We ran HSE06 hybrid DFT on the (100) surface of C8H10Cl2MnN4O2 in C2/c (ending in H over C, from the bulk band edges) and found that its ionization energy is 5.4 eV. When v_{Ba} in Al2B2BaO7 in R32, rhombohedral (defect formation energy minimized over growth conditions) is calculated with r2SCAN with HSE06 band edges (remark: further charges may be stable), the formation energy with Fermi level in mid gap is 1.98 eV. When the (310) surface of Sr5TeSe4 in I4/m (ending in Sr over Sr3TeSe4, from the bulk band edges) is calculated with r2SCAN+rVV10, the electron affinity is 2.3 eV. We ran r2SCAN meta-GGA on interstitial Al diffusion in diamond-cubic C (charge state +3) and found that its migration barrier (in all three dimensions) is 1.84 eV. We ran r2SCAN+rVV10 on the Sc5Te4(310) surface in I4/m, tetragonal (terminated by Te over Sc, Te and Sc) and found that its work function is 3.2 eV. When the v_{Si}–P_{Si} complex in zircon (O4SiZr) is calculated with r2SCAN meta-GGA (remark: P_Si–v_Si can rearrange into a lower defect), the metastable transition level above valence band (0/-1) is 1.86 eV, the metastable transition level above valence band (-1/-2) is 1.59 eV and the metastable transition level above valence band (-2/-3) is 1.71 eV. We ran HSE06 hybrid DFT on the ordered CuGaTe0.5S1.5(20-1) surface in C2, monoclinic (terminated by Cu over S, from the bulk band edges) and found that its electron affinity is 3.9 eV. We ran HSE06 hybrid DFT on v_{Mg} in olivine-type GeMg2Se4 (Wyck. 4c, x/a = 0.23, y/b = 0.25, z/c = 0.5) (remark: further charges may be stable) and found that its transition level above valence band (+2/0) is 0.34 eV, its transition level below conduction band (+2/0) is 2.08 eV, its transition level above valence band (0/-2) is 0.93 eV and its transition level below conduction band (0/-2) is 1.50 eV. When v_{As} in AsAuGe in C2, monoclinic (defect formation energy minimized over growth conditions) is calculated with r2SCAN with HSE06 band edges (remark: further charges may be stable), the formation energy with Fermi level in mid gap is 1.74 eV. When the Be_{Ga}–Be_{Ga} complex in GaN is calculated with r2SCAN meta-GGA (remark: the host may rearrange around Be_Ga–Be_Ga(+1)), the transition level above valence band (+1/-1) is -0.04 eV. When the AgB3O5(010) surface in Pna21, orthorhombic (terminated by BO over O, from the bulk band edges) is calculated with r2SCAN meta-GGA, the electron affinity is 4.0 eV. When the Sr_{La}–Sr_{La} complex in hexagonal La2O3 is calculated with HSE06 hybrid DFT (remark: the host may rearrange around Sr_La–Sr_La(+1); a lower state of Sr_La–Sr_La(+1) may be missing; shallow levels aren't counted), the highest stable charge is 1 e. When AsCa2 in Cmcm, orthorhombic is calculated with r2SCAN+rVV10, the volume is 28 Å³ per atom. We ran r2SCAN meta-GGA on the ordered YGe0.25Si0.75(001) surface in Pmm2, orthorhombic (terminated by Y over Si and Ge and, on the other side, terminated by Y over Si, Si, Y, Y and Ge) and found that its mean surface energy is 1.10 J/m² and its mean tensile surface stress averaged over directions is 1.3 N/m. We ran HSE06 hybrid DFT on the (11-20) surface of Bi2NiTiO6 in R3 (ending in O over half a plane of O and O, from the bulk band edges) and found that its electron affinity is 2.9 eV. We ran r2SCAN with HSE06 band edges on Cr_{Ga} in CuAu-type In0.5Ga0.5P and found that its unpaired electrons (charge +1) is 2, its unpaired electrons (charge 0) is 3 and its unpaired electrons (charge -1) is 4. We ran r2SCAN meta-GGA on the Al3Zr5(10-10) surface in P63/mcm, hexagonal (terminated by Zr over Zr and Al and, on the other side, terminated by ZrAl over Zr) and found that its mean surface energy is 1.78 J/m² and its mean tensile surface stress averaged over directions is 1.3 N/m. When the FMnO4P(10-1) surface in P-1, triclinic (terminated by O over PO) is calculated with r2SCAN+U, the outer atoms move out from slab middle (O) is 0.18 Å. We ran r2SCAN+U on the MnO8Ta2Zn2(100) surface in C2/c, monoclinic (terminated by Zn over O) and found that its outer atoms move out from slab middle (Zn) is -0.51 Å. We ran HSE06 hybrid DFT on Tm_{Li} in AlH8LiN4 in P21/c, monoclinic (remark: further charges may be stable; 4f levels left out) and found that its transition level above valence band (+2/+1) is 3.46 eV, its transition level below conduction band (+2/+1) is 1.55 eV, its transition level above valence band (+1/0) is 4.92 eV and its transition level below conduction band (+1/0) is 0.09 eV. We ran r2SCAN+rVV10 on the HgSeSn(111) surface in Cmme, orthorhombic (terminated by Sn over Se) and found that its work function is 4.1 eV. When O_{Cl} in Cl2I2Ta in Immm, orthorhombic is calculated with r2SCAN+rVV10 with HSE06 band edges, the zero phonon line (hole capture at charge -1) is 1.17 eV, the relaxation energy (hole capture at charge -1) is 0.39 eV, the mean phonon energy (hole capture at charge -1) is 23 meV, the lower bound on the Huang Rhys factor (hole capture at charge -1) is 16.9, the classical barrier to nonradiative capture (hole capture at charge -1) is 0.40 eV and the emission peak if radiative (hole capture at charge -1) is 0.79 eV. We ran HSE06 hybrid DFT on the O_{i}–O_{i} complex in cubic O3Y2 and found that its metastable transition level above valence band (0/-1) is 2.30 eV, its metastable transition level below conduction band (0/-1) is 3.36 eV, its metastable transition level above valence band (-1/-2) is 1.54 eV, its metastable transition level below conduction band (-1/-2) is 4.12 eV, its metastable transition level above valence band (-2/-3) is 3.29 eV and its metastable transition level below conduction band (-2/-3) is 2.37 eV. When the (001) surface of Ag2CuAsS4 in I-4 (ending in Ag (out of AgCu) over 2 S, from the bulk band edges) is calculated with r2SCAN meta-GGA, the ionization energy is 5.1 eV.